Computed values

At the harmonic transition-state theory on rev-vdW-DF2 level, the reaction Cu(Me-amd)* → Cu(CH3NC(CH3)NCH2)* + H* on Al-terminated θ-CuAl2(001) precovered with 15.7 Al per nm² (1.46 nm² cell, Me-amd: N,N'-dimethylacetamidinate) (remark: this method missed its lab check on clean surfaces' barriers; the surface itself rearranges; no saddle was found on the path; may be too fast, as any rise to the separated fragments isn't counted) shows a log10 of the fraction of gas-phase collisions with the surface that lead to reaction at 300 °C of 0.0.

At the one-shot HSE06 on r2SCAN+rVV10 orbitals and geometries level, a freestanding ZrO₂ membrane with (011) faces and 12 cation layers, derived from the polar oIII polymorph (Pca2_1) (Ps along c, 1 × (F⁻ adsorbed on the + face, F replacing O on the − face) per cell of area 38 Å²) (remark: not checked against measurements; the bare film is only metastable) shows an energy change relative to the clean slab per surface charge pair added, with HF uptake and H₂O release (negative if favourable) of -4.507 eV and an ionisation potential shift relative to the clean slab (measured from the bulk valence band maximum, averaged over the two faces) of 1.03 eV.

At the LAK on r2SCAN geometries level, an O atom (bonded to 2 In and 2 Ga; 2.94 Å from the defect) at interstitial H (charge -1; as a hydroxyl; nearest metals Ga at 2.3 Å, Ga at 2.7 Å, Ga at 2.7 Å, Ga at 2.7 Å and In at 2.8 Å) in In-Ga-O in the amorphous phase (In:Ga at. ratio 1:5) (remark: such values missed their lab check; a learned potential made the glass; metals trap two of the electrons, and in HSE06 such forms are almost never as stable as charge +1; includes a lasting rearrangement of the glass) shows a ¹⁷O quadrupole coupling constant (C_Q) of 1.41 MHz.

At the harmonic transition-state theory on rev-vdW-DF2 level, surface decomposition of SiIN(CH₃)₂* to SiN(CH₃)₂* + I* on the Si termination of Mo₅Si₃(110) (remark: this method missed its lab check on barriers) shows a base-10 logarithm of the forward reaction rate constant in s⁻¹ at 200 °C of 11.0, a base-10 logarithm of the forward reaction rate constant in s⁻¹ at 300 °C of 11.3, a base-10 logarithm of the forward reaction rate constant in s⁻¹ at 400 °C of 11.6 and a log10(k_rev/s⁻¹) at 300 °C, per site at unit coverages of 4.1.

At the HSE06 level, N on O's site in rutile GeO2 in P42/mnm (net spin 1 μB at charge +4 and 0 μB at charge +3, in a metastable form at charge +3) (remark: it has rearranged away from the named sites; the same atoms are lower as another defect; one charge is never the lowest (negative U); from an extrapolated curve; such barriers missed their lab check, and real ones can be far lower) shows an Eb,n (classical, CC diagram, q = +4 before capture) of 0.28 eV.

At the rev-vdW-DF2 level, the reaction CoCp2* → Co(cyclo[CCHCHCHCH])(Cp)* + H* on Co/Si-terminated CoSi(100) precovered with 10.2 H per nm² (lateral cell area: 1.56 nm²) (remark: this method missed its lab check on clean surfaces' barriers; any barrier to entering the layer is left out) shows a transition-state level on the energy profile, with the gas-phase reactant as zero of -0.78 eV.

According to HSE06 (partly with r2SCAN force constants) + T-matrix and Boltzmann transport, La on C's site in 4H-SiC in P63mc (4H polytype, hexagonal (h) C site, charge +2, 1 unpaired electron, La relaxed off the site, no free-carrier scattering, 1e20 defects/cm³) (remark: the same calculation in r2SCAN missed its lab check on dopants that give free carriers; the defect's scattering is probably a little low; leaves out scattering by the defect's spin or reorientation; from a small supercell, whose images affect the defect strongly) has a mean phonon-defect scattering rate τ⁻¹ at a frequency of 2 THz of 4.2 ns⁻¹, a mean phonon-defect scattering rate τ⁻¹ at a frequency of 3 THz of 340 ns⁻¹, a mean phonon-defect scattering rate τ⁻¹ at a frequency of 4 THz of 330 ns⁻¹, a mean phonon-defect scattering rate τ⁻¹ at a frequency of 6 THz of 78 ns⁻¹, a mean phonon-defect scattering rate τ⁻¹ at a frequency of 8 THz of 190 ns⁻¹ and a mean phonon-defect scattering rate τ⁻¹ at a frequency of 12 THz of 200 ns⁻¹.

According to HSE06 on r2SCAN geometries, a Zn atom (bonded to 4 O; 2.44 Å from the defect) at interstitial H (charge +1; as a hydroxyl; nearest metals Zn at 2.2 Å, Zn at 2.4 Å, In at 2.6 Å, Zn at 2.6 Å and Ga at 2.9 Å) in amorphous InGaZnO_x (In/Ga/Zn molar ratio 1/3/2) (remark: such values missed their lab check; a learned potential made the glass) has a C_Q(⁶⁷Zn) of 13.8 MHz.

At the r²SCAN level, a Ga atom (bonded to 4 O; 3.43 Å from the defect) at an O vacancy holding two H (charge 0; as two H on metals; the missing O was bonded to 1 Ga and 2 Zn; nearest metals Ga at 1.9 Å, Zn at 1.9 Å, Zn at 2.1 Å, Zn at 3.1 Å and Ga at 3.3 Å) in amorphous InGaZnO_x (In/Ga/Zn molar ratio 1/1/2) (remark: not checked against measurements; a learned potential made the glass; with the core hole its sign may differ) shows an initial-state chemical shift of the Ga 1s binding energy from its mean in the defect-free film of 0.02 eV and an initial-state Ga 1s core-level binding energy shift relative to the same atom in the defect-free structure of -0.07 eV.

According to r2SCAN ΔSCF, a Ga atom (with a share of the trapped electrons; neighbours O at 1.85, 1.87 and 1.96 Å; nearest metal Zn at 2.64 Å; 1.7 Å from the defect) at an O vacancy (charge 0; the missing O was bonded to 2 Ga and 1 Zn; nearest metals Zn at 1.6 Å, Ga at 1.7 Å, Ga at 1.7 Å, Ga at 3.2 Å and Ga at 3.7 Å) in amorphous Ga-Zn oxide (Ga:Zn = 5:1) (remark: not checked against measurements; a learned potential made the glass) has a Ga 2p core-level shift (CLS) from the mean Ga binding energy in the pristine film of 0.06 eV.

According to rev-vdW-DF2//r2SCAN+rVV10, the reaction InCH3(g) → InCH3* (adsorption of a growth species) on clean GaAs(110) (1.35 nm² cell) (remark: not checked against measurements) has an energy change on adsorption ΔE of -1.62 eV.

According to ωB97M-V/SMD//B3LYP-D4, the combined attack of HF and H₃O⁺ on a GaF₂(H₂O)-NHGa(OH)₂(H₂O) cluster representing GaN with Ga–N bond rupture in aqueous medium (extra explicit H2O: 3, etchant: 1 mol/L, preassociated, pathway: metal binds incoming ligand first) (remark: this method missed its lab check; the metal has fewer neighbors than in many solids, so may react far more easily than its film; the metal may hold too few waters; ωB97M-V's barriers on metals are below measured ones; forms with a further bridge, which can be much lower, were left out) has a gas-phase electronic contribution to the activation free energy at 25 °C of 80.6 kJ/mol, a continuum solvation contribution to the Gibbs energy of activation at 25 °C of -10.9 kJ/mol, a vibrational zero-point term in the activation Gibbs energy at T = 25 °C of -7.9 kJ/mol, a thermal contribution to the activation enthalpy (excluding zero-point energy) at 25 °C of 0.6 kJ/mol and an entropy term (-TΔS) of the free energy barrier at 25 °C of -1.9 kJ/mol.